Computed values

crystal, space group, system, theory, remark, result
reaction Hf(CH3O)(MeCp)2(CH3)* → Hf(cyclo[C(CH2)CHCHCHCH])(CH3O)(MeCp)(CH3)* + H* on Hf/N-terminated HfN(100), -, -, harmonic transition-state theory on r2SCAN+rVV10//rev-vdW-DF2, the same calculation in rev-vdW-DF2 missed its lab check on barriers, decadic logarithm of the forward rate coefficient in s⁻¹ at 200 °C 2.0; decadic logarithm of the forward rate coefficient in s⁻¹ at 300 °C 3.7; decadic logarithm of the forward rate coefficient in s⁻¹ at 400 °C 4.9; log10 of the reactive uptake coefficient per gas-surface collision at T = 300 °C 0.0
cyclic surface species [C(CH2CH3)CH2CH2CH2CH] on the Al termination of Ni2Al3(10-11), -, -, r2SCAN+rVV10//rev-vdW-DF2, the same calculation in rev-vdW-DF2 missed its lab check, "chemisorption or physisorption energy (negative if bound) -1.60 eV; E_f (vs. CH4(g), H2(g)) 5.05 eV"
individual Ir atom on the (111) surface of Au, -, -, PBEsol, the same calculation in r2SCAN+rVV10 missed its lab check on barriers; functionals disagree on its spin, hopping barrier along the easiest diffusion direction 0.159 eV; exchange diffusion barrier with a surface atom 0.780 eV
amorphous indium gallium zinc oxide with an atomic ratio of In:Ga:Zn = 2:1:3, -, "O atom (bonded to 2 In and 2 Zn; 3.59 Å from the defect) at interstitial H (charge -1; as H on metal; nearest metals Zn at 1.9 Å, In at 1.9 Å, Zn at 2.1 Å, Zn at 2.2 Å and In at 3.4 Å)", r2SCAN, "not checked against measurements; a learned potential made the glass; usually not the lowest form at this charge; includes a lasting rearrangement of the glass; without the cell's charged background, about 0.2 eV higher per unit of positive charge; with the core hole its sign may differ", initial-state contribution to the O 1s binding energy shift from the average over O atoms in the defect-free film -0.23 eV; change in the atom's initial-state O 1s binding energy on introducing the defect -0.06 eV
a bilayer of ZrSSe (S-Zr-Se from the bottom) on HfSe2 with its upper layer shifted 7/12 of the cell's long diagonal from AbC CbA stacking, -, "sites lettered from the bottom, anions in capitals, strained to a common lattice, AbC AcB is at 1/3", r2SCAN+rVV10, not checked against measurements, energy difference relative to the AbC AcB stacking configuration 4.68 meV per unit cell; van der Waals gap (distance between facing atomic planes) 3.177 angstrom; potential step ΔV (upper minus lower vacuum) -110.3 mV
"2H-CdS (P6₃mc) with Ga substituting for 1.39% of the Cd, 2.8×10²⁰ cm⁻³", -, "non-SOC calculation, ordered array of charge-neutral dopants, undoped r2SCAN+rVV10 cell parameters", TASK on r2SCAN geometries, the same calculation in HSE06 missed its lab check, "calculated energy gap change due to doping, between the band edges of host character -0.061 eV"
4H-carborundum, -, "Be–H defect pair (Be_Si–H_i), 4H polytype, charge 0, spin 1/2, on the quasi-cubic site of Si, about C1 symmetry, nucleus: C with 3 Si at 1.86 to 1.87 Å and 1 Be at 1.93 Å, with the most spin", PBEsol on HSE06 geometries, -, isotropic ¹³C hyperfine coupling constant 12.9 MHz; b(¹³C) (where A∥ = a + 2b) 15.7 MHz; Voronoi atomic spin population ρ 0.159 electrons
CH3OH* → CH3O* + H* on Mo(321) already carrying 7.2 × 10¹⁴ Cl adatoms/cm², -, 1.11 nm² of surface per periodic cell, rev-vdW-DF2, this method missed its lab check on clean surfaces' barriers, "Ea from the adsorbed reactant 0.28 eV; transition-state energy relative to the separately adsorbed products 1.50 eV; change in transition-state energy from the clean surface, with both energies relative to the gas 0.05 eV"
pristine Rh(111) slab, -, "band of the in-plane vibration of H bonded to three Rh (8 modes per cell) at the reacting site after the step SiH3* → SiH2* + H* (earlier: SiH4 dissociates at its bond to H), cell covering 1.0 square nanometres", r2SCAN+rVV10, "not checked against measurements; two H had left the Si atom beforehand, which the equation doesn't show; the product may have lower forms", "integrated IR absorption intensity per cell, polarised along the surface normal 0.6 km/mol"
clean TiN(100) surface, -, "etch step XeF2(g) → 2 F (each on 1 Ti) + Xe (near the surface, with no covalent bond to it) (XeF2 breaking its Xe-F bond), simulation cell with a 1.16 nm² cross-section parallel to the surface", rev-vdW-DF2//r2SCAN+rVV10, not checked against measurements, energy change from the separated reactants to the product -7.34 eV
t-phase HfO2 (P42/nmc) with 6.25% La (cation-site basis) and 1.56% compensating O vacancies (O-site basis), -, "lattice-matched to the polar phase's (111) plane under +3% biaxial strain, own minimum-energy orientation, cation disorder from a single Hf30La2O63 SQS", r2SCAN+rVV10, "the tetragonal cell is distorted, and is tetragonal only on average", mean net Bader charge of La 2.16 e; mean net Bader charge of Hf 2.73 e; mean net Bader charge of O -1.37 e
transition state for diffusion of H into the Ni-terminated δ-Ni2Si(100) surface, -, "axes b < a < c, the most weakly bound atom of an adsorbed layer of 9.6 H atoms/nm² (5 per cell), with the others left on the surface, between its most stable site up to 2.15 Å deep and that 2.15 to 4.3 Å deep", rev-vdW-DF2, -, h_H above the clean-surface top atomic plane -3.10 angstrom; H–Ni NN distance 1.53 angstrom; H–Si NN distance 1.76 angstrom; shortest distance from this hydrogen atom to another hydrogen atom of the layer 4.20 angstrom; Bader net atomic charge Q(H) -0.31 e
IrCl(CO)3 on Al/Ir-terminated IrAl(110) with 5.9 preadsorbed Cl atoms/nm², -, 1.02 nm² of surface per periodic cell, optB88-vdW//rev-vdW-DF2, "the same calculation in rev-vdW-DF2 missed its lab check on clean surfaces; the layer rearranges into a higher form than its reference, and a lower one may exist; an adsorbed state may be short-lived; it may split as it lands", change in adsorption energy relative to the clean surface (positive = weaker binding) 0.74 eV
substitutional P at the Al site of the Σ5 (210)[001] symmetric tilt grain boundary in CsCl-type NiAl, -, "replacing Al at the most compressed boundary site, coverage of one solute atom per 0.73 nm²", r2SCAN, not checked against measurements, energy of the segregated solute minus that of the solute on a substitutional site in bulk NiAl -0.39 eV
interphase-boundary diffusion of S along coincidence-matched Mo(110)/Ti-terminated TiN(111), -, "commensurate 14:13 interface supercell, rotated 0.8°, TiN strained 0.2%/-2.7%", r2SCAN, this method missed its lab check; an idealized interface, migration energy of the S interstitial or interstitialcy along [-111] 2.45 eV; migration energy of the S interstitial or interstitialcy along [1-12] 2.45 eV
additional C atom in a-MoN, -, "in one cell, at the highest saddle of the easiest endless path, with nearby atoms N 1.95, N 1.97, Mo 2.01, Mo 2.10, Mo 2.15 Å away, without zero-point energy", PBEsol on rescaled r2SCAN geometries, "not checked against measurements; a most stable site has a host atom moved to another place, and a lower one may have been missed; for H in metallic glasses such barriers are mostly above the measured ones; a learned potential made the glass", activation barrier for diffusion 3.27 eV
amorphous In-Ga-Zn oxide (In:Ga:Zn = 1:3:6), -, "Ga atom (with a share of the trapped electrons; neighbours O at 1.94, 1.94 and 2.08 Å; nearest metal Ga at 2.37 Å; 0.96 Å from the defect) at an O vacancy (charge 0; the missing O was bonded to 2 Ga and 1 Zn; nearest metals Ga at 1.0 Å, Ga at 2.0 Å, Zn at 2.4 Å, Zn at 3.1 Å and Zn at 3.6 Å)", HSE06 on r2SCAN geometries, such values missed their lab check; a learned potential made the glass, ⁷¹Ga QCC (C_Q) 27.8 MHz; EFG tensor asymmetry 0.69
RhSi, Pnma, "Ga on Rh's site, rich limits set by the pure elements or spontaneous vacancies, ignoring other compounds", RPBE on r2SCAN geometries, not checked against measurements, dissolution energy of Ga from bulk Ga (Rh-rich) 2.27 eV; dissolution energy of Ga from bulk Ga (Si-rich) 0.69 eV
parallel-plate capacitor of wurtzite-type Zn0.67Mg0.33O(0001) with both Pd(111) plates grounded, -, "sharp-interface monodomain model, 8 cation planes, ordered supercell with zigzag minority-cation chains, Pd (fcc, Fm-3m) strained to the film's in-plane cell", r2SCAN+rVV10, not checked against measurements, minimum principal strain of the electrode matched to the film (tensile positive) 1.7 %; major principal strain imposed on the electrode to fit the film (positive in tension) 1.7 %
oxidative attack of H2O2 on the Si–Si bond of SiF3–SiH2OH (a cluster representing silicon) in water, -, "extra explicit H2O: 3, etchant: 1 mol/L, reaction type: multistep oxidation", r2SCAN-D4/SMD//B3LYP-D4, "this method missed its lab check; in ωB97M-V/SMD it lies below a neighboring minimum, so is no barrier from that side", "relative free energy of the second transition structure (H transfer) at 25 °C, with the sum of the isolated reactants set to zero 6.4 kJ/mol"
homogeneous gas-phase silylation step Zn(C2H5)2 + Si2Cl6 → Zn(SiCl3)(C2H5) + SiCl3CH2CH3, -, -, PBE0-D3(BJ)//ωB97X-D3(BJ), not checked against measurements, enthalpy of reaction at 298 K -77.6 kJ/mol
one V atom adsorbed on θ-TaN(0001) with NH occupying every site of the next N layer, -, -, r2SCAN+rVV10, this method missed its lab check on barriers; the program warned about an electronic state; the slab's magnetism may be an artefact; an idealized termination, hopping barrier along the easiest diffusion direction 1.454 eV
homogeneous gas-phase silylation step Nb(CH3)3Cl2 + Si2H6 → Nb(SiH3)(CH3)2Cl2 + SiH3CH3, -, -, PBE0-D3(BJ)//ωB97X-D3(BJ), not checked against measurements, enthalpy of reaction at 298 K -13.0 kJ/mol
bixbyite yttrium sesquioxide, -, "Sb substituting for Y (Sb_Y), charge -3, spin 1/2, on the Y site with 6 O at a mean 2.28 Å, about C2 symmetry, nucleus: Y with 6 O at 2.18 to 2.37 Å, 3.29 Å from the atom with the most spin, mean of 2 alike", PBEsol on HSE06 geometries, this charge is never the stable one, Voronoi atomic spin population ρ 0.034 electrons